Task: estimate the SCAN+rVV10 result for MgHg2ZnSe4 (space group I-42m).
Answer: formation energy -0.62 eV per atom